According to r²SCAN+rVV10, the reaction HexSH → C6H13S* + H* (by S-H scission, on the surface's metal atoms; HexSH = hexanethiol) on clean TiN(100) surface (A = 1.16 nm² per cell) (remark: a structure isn't fully relaxed; crowded by its periodic images) has a S–H separation at the saddle point for the bond that breaks of 1.76 Å and a lower bound on the imaginary frequency of the transition state of 1024 cm^-1.

At the r²SCAN+rVV10 level, the reaction EtSH → SEt* + H* (by S-H scission; EtSH = ethanethiol) on pristine Cu(111) (A = 0.88 nm² per cell) shows a S–H separation at the saddle point for the bond that breaks of 1.68 Å, a lower bound on the imaginary frequency of the transition state of 929 cm^-1 and a zero-point energy difference between the transition state and the separated reactants of -0.13 eV.